MACE-MPA-0 (machine-learned potential) predicts that ZnCd3Ca2O6 in C2, no. 5 has a VRH shear modulus G of 15.94 GPa, a VRH Young's modulus of 44.58 GPa, a νH of 0.398, a polycrystalline longitudinal elastic wave velocity vl of 4.869 km s⁻¹, a transverse acoustic velocity vT in polycrystalline form of 2.002 km s⁻¹ and a Debye characteristic temperature from elastic data of 247.9 K.

vdW-DF-cx gives tribromoborane in P63/m, no. 176 (under 4 GPa pressure) a wavenumber of the lowest-lying optical phonon at the Brillouin zone centre (negative if imaginary) of 59.14 cm^-1.

HSE gives Al6ZnAg3 in P-3m1, no. 164 (remark: doubtful) a N(E) within ~0.2 eV of EF of 0.235 states/eV per atom.

GW (G0W0@HSE06) predicts that beryllium hydride in I-42d, no. 122 (-3.6% uniaxial strain parallel to [100]) has a calculated lowest direct bandgap of 8.987 eV.

LDA+U predicts that fluorite-type chromium dioxide in Fm-3m, no. 225 has a wavenumber of the lowest-lying optical phonon at the Brillouin zone centre (negative if imaginary) of 428.3 cm^-1.

r²SCAN+D3(BJ) gives zirconium trisulfide in P21/m, no. 11 (-3% uniaxial strain parallel to [010]) a wavenumber of the lowest-lying optical phonon at the Brillouin zone centre (negative if imaginary) of 83.84 cm^-1.

GGA-PBEsol gives Ba2NF in R-3m, no. 166 an enthalpy of formation of -1.81 eV per atom.

HSE12 predicts that Ta5Rh in P4/mmm (-1% biaxial strain in the (001) plane) has a volume per atom of 17.1 Å³ per atom.

LAK predicts that ordered In0.5Al0.5N in P3m1, no. 156 (+1% uniaxial strain parallel to [0001]) has a hole eff. mass (directional harmonic avg.) of 0.547 m_0, a strain energy of 1.173 meV/atom and a uniaxial stress σ (positive in tension) of 3.101 GPa.

r²SCAN gives ZnPb4Se2Te3 in R3m, no. 160 a conduction-band effective mass of 0.22 m_0.

MS-PBEl predicts that ordered Ta0.5Nb1.5Au in Amm2, no. 38 has a volume per atom of 17.3 Å³ per atom.

GGA-PBEsol gives Al9NbTaTi in Fmm2, no. 42 a volume per atom of 15.6 Å³ per atom.

r²SCAN predicts that CVMo in P2/m, no. 10 has a volume per atom of 11.6 Å³ per atom.

GGA-PBEsol gives CoMn in Pm-3m, no. 221 (ε_biax = +1.2% in the (110) plane) (remark: without LO-TO splitting) a highest-frequency Γ mode without LO–TO splitting of 275 cm^-1.

HISS+SOC predicts that Zn2Cd4Se5Te in P3m1, no. 156 (under 1.5 GPa pressure) has a volume per atom of 26.8 Å³ per atom.

AM05 predicts that AgAuCdSiS4 in I-4 has a calculated band gap of 0.55 eV.